Calculated properties

According to LDA, tetragonal ZrO2:Sc,V (P42/nmc, 6.25% Sc and 6.25% V relative to all cations) (stress-free, one quasi-random Zr28Sc2V2O64 cell) (remark: not checked against measurements) has a shortest lattice parameter of the pseudocubic cell of 5.021 angstrom, an intermediate pseudocubic lattice constant of 5.043 angstrom and a longest pseudocubic lattice constant of 5.105 angstrom.

At the r2SCAN level, wurtzite GaN with Gd on 50% of the cation sites (stress-free, one quasi-random Ga24Gd24N48 cell, single domain) (remark: not checked against measurements) shows a piezoelectric coefficient e33 of 2.14 C/m², a piezoelectric coefficient e31 of -0.60 C/m², a piezoelectric coefficient e15 of -0.12 C/m² and an e31,f piezoelectric coefficient of a substrate-clamped film of -2.00 C/m².

At the r2SCAN+rVV10//rev-vdW-DF2 level, dissociation of adsorbed SiCl2I2 into adsorbed SiCl2I and an adsorbed I atom on Si-terminated IrSi(011) (axes b < a < c) (remark: not checked against measurements) shows a ΔE_r (each adsorbed species calculated separately) of -2.02 eV.

At the r2SCAN+rVV10 level, an O atom (bonded to C, and to Ru of the surface; O-C 1.24 Å, O-surface Ru 2.17 Å; one of 3 alike) of intact adsorbed W(CO)6 on clean RuAl(110) (coverage 1.00 per nm²) (remark: at best metastable, as a reacted form is lower) shows a height above the topmost non-hydrogen atom of the adsorbate-free surface of 2.1 angstrom.

At the r2SCAN+rVV10 level, the ZrSe2/Ga2Se3 heterobilayer with polar α-In2Se3-type Ga2Se3 (1×1 on 1×1 cells, the polar layer strained to fit, the polar layer's dipole away from ZrSe2, which lies on its sixfold side) (remark: not checked against measurements) shows a valence band edge E_v of ZrSe2 referenced to the vacuum level beneath the polar layer of -4.744 eV, a conduction-band offset (CBO) of ZrSe2 with respect to the polar layer of -0.292 eV and a conduction band minimum of ZrSe2 relative to the vacuum level below the polar layer of -3.942 eV.

According to r2SCAN+rVV10, a C atom (bonded to H, 2 C and Ru; one of 8 alike) of intact adsorbed Ru(EtCp)2 on clean α-Al2O3(0001) (coverage 0.73 per nm²) has a d_C-H of 1.08 angstrom, a d_min(C–C) of 1.42 angstrom, a longest C–C bond length of 1.43 angstrom, a d_C-Ru of 2.20 angstrom and a height above the topmost non-hydrogen atom of the adsorbate-free surface of 3.3 angstrom.

At the PBEsol level, Rh6/Ir(111) (lowest form found, unreacted with the surface) (remark: the same calculation in r2SCAN+rVV10 missed its lab check; a larger cell may hold a lower, longer shape) shows a cluster binding energy per atom vs. separated adatoms on the surface (positive = bound) of 0.71 eV, an energy to remove one atom from the cluster as an isolated adatom of 1.16 eV, a formation energy per atom with respect to bulk metal of 0.69 eV, an E_bind per atom, free-atom reference (positive = stable) of 5.98 eV, a fragmentation energy, N → 4 + 2 atoms, both fragments adsorbed of 1.74 eV and a fragmentation energy, N → 3 + 3 atoms, both fragments adsorbed of 1.73 eV.

At the PBE0-D3(BJ)//ωB97X-D3(BJ) level, the gas-phase dissociative electron attachment e⁻ + Al(vinyl)Cl2 → AlCl2⁻ + C2H3 (remark: not checked against measurements) shows a reaction threshold energy from thermochemistry at 0 K of 1.54 eV.